Computed values

- ordered Hf0.5Zr0.5O2 (space group Pc, no. 7), substitutional gallium on the hafnium site next to substitutional tungsten on the hafnium site (GaHf–WHf), polar orthorhombic phase, Hf and Zr in alternate (001) planes, charge 0, spin 1/2, about C1 symmetry, nucleus: O with 1 W at 1.94 Å, 1 Hf at 2.22 Å and 1 Zr at 2.22 Å, 1.94 Å from the atom with the most spin: DD-PBE0 on HSE06 geometries isotropic part of the ¹⁷O hyperfine tensor 0.37 MHz, A_dip(¹⁷O) (A∥ = A_iso + 2A_dip) -9.02 MHz, ¹⁷O quadrupolar coupling constant C_Q 3.74 MHz, spin density integrated over the atom's Voronoi cell 0.062 electrons
- extra O atom at an interstitial site near the amorphous Al2O3/amorphous In3GaZn2O8 interface, site in a-Al2O3 at 1.3 Å from interface no. 1, bound to 2 O in the +2 state and to 3 Al in the -2 state: HSE06 (remark: one site in one model; includes a wider rearrangement of the stack; the defect moves or rebonds away from this site; not converged with the cell's size; its depth differs with its charge; this method missed its lab check; includes rebonding) offset ΔQ of the potential energy minima in the configuration coordinate diagram, 0/-2 23.0 amu^½ Å
- p(2×2) asymmetric-dimer reconstruction of clean Ge(100), surface Ge atom (bonded to 3 Ge, and to Br of the adsorbate; 0.5 Å below the adsorbate-free surface's top heavy atom; one of 2 alike) beside reacted Br2 (split into 2 × Br (on Ge)), coverage 0.78 × 10¹⁴ cm⁻²: HSE06 ΔSCF on r2SCAN+rVV10 geometries (remark: its lab check passed, but had no case like this; a 3p hole stands in for the 3d one; other products may be lower) E_B(Ge 3d5/2) (adsorbate-free surface E_vac = 0, calibrated to one experimental line) 34.24 eV, Ge 3d5/2 CLS relative to the substrate component 0.42 eV
- RuCp2 adsorbed on bare amorphous Al2O3, coverage 0.90 × 10¹⁴ cm⁻², molecular state: r2SCAN+rVV10 (remark: one small patch, and a learned potential made the glass; a bond of the surface opens) length of the shortest adsorbate-to-surface Ru-Al bond 2.64 Å, largest-magnitude change in Ru-C bond length on adsorption (signed) 0.057 Å, largest change in d(C–C) from the free to the adsorbed molecule -0.011 Å